Calculated properties

| formula | system | method | remark | result |
|---|---|---|---|---|
| amorphous SiO2 with 4.1 OH per nm² | reaction [C4H9O3P]H* + MoOCl4 → [C4H9O3P]MoOCl3* + HCl at a full inhibitor layer of butylphosphonic acid (bound by BuPO3H2 + OH* → PC4H10O3* + H2O; 3.4 per nm²), 1.45 nm² cell, gas at 10 Pa | transition-state theory on optB88-vdW//r²SCAN+rVV10 | not checked against measurements; an unconfirmed saddle; one patch of a glass that a learned potential made; the slab has a lower form; with estimated vibrations | activation energy for reaction out of the adsorbed state from the Arrhenius equation at 400 °C 0.81 eV; log10 of the rate constant from the adsorbed state in s⁻¹ at 400 °C 6.5; lg of the reactive collision probability at the surface at 400 °C -4.4 |
| a-Si₃N₄ with 4.3 NH₂/nm² and 4.3 NH/nm² | reaction N-H* + SiMe(NMe2)3 → N-SiMe(NMe2)2* + HNMe2 (SiMe(NMe2)3 = tris(dimethylamino)(methyl)silane), surface cell area 1.16 nm², p = 10 Pa | transition-state theory on rev-vdW-DF2//r²SCAN+rVV10 | this method missed its lab check on sticking probabilities; its edge-sharing tetrahedra may be unusually reactive; one patch of a glass that a learned potential made; the slab has a lower form | activation energy for reaction out of the adsorbed state from the Arrhenius equation at 250 °C 1.49 eV; log10 of the rate constant from the adsorbed state in s⁻¹ at 250 °C -3.6; log10(k_rev/s⁻¹) at 250 °C -6.1; lg of the reactive collision probability at the surface at 250 °C -16.4 |
| OH-terminated amorphous Al₂O₃ (7.2 OH nm⁻²) | reaction O-H* + MoF6 → O-MoF5* + HF at a full inhibitor layer of acetic acid (bound by AcOH + OH* → C2H3O2* + H2O; 5.4 per nm²), surface cell area 1.11 nm², p = 10 Pa | transition-state theory on r²SCAN+rVV10 | not checked against measurements; from a constrained structure, not a true saddle; one patch of a glass that a learned potential made; the constraint may raise the top; the reference layer relaxed to a lower form; the slab has a lower form; the true top may be higher; with estimated vibrations | activation energy for reaction out of the adsorbed state from the Arrhenius equation at 400 °C 2.91 eV; base-10 logarithm of the Arrhenius A factor for reaction from the adsorbed precursor state in s⁻¹ at 400 °C 13.2; log10 of the rate constant from the adsorbed state in s⁻¹ at 400 °C -8.5; lg of the reactive collision probability at the surface at 400 °C -22.3 |
| OH-terminated amorphous HfO₂ (6.7 OH nm⁻²) | reaction O-H* + HfCp(NMe2)3 → O-Hf(C5H5)(NMe2)2* + HNMe2 (HfCp(NMe2)3 = (cyclopentadienyl)tris(dimethylamido)hafnium) at a full inhibitor layer of aniline (bound by aniline + OH* → C6H6N* + H2O; 4.2 per nm²), less one molecule per cell,, surface cell area 1.19 nm², p = 10 Pa | transition-state theory on HSE06-D3(BJ)//r²SCAN+rVV10 | not checked against measurements; a surface atom is drawn up, over an unknown barrier; an unconfirmed saddle; one patch of a glass that a learned potential made; with estimated vibrations | activation energy for reaction out of the adsorbed state from the Arrhenius equation at 250 °C 1.69 eV; log10 of the rate constant from the adsorbed state in s⁻¹ at 250 °C -6.1; log10(k_rev/s⁻¹) at 250 °C 11.4; lg of the reactive collision probability at the surface at 250 °C -17.6 |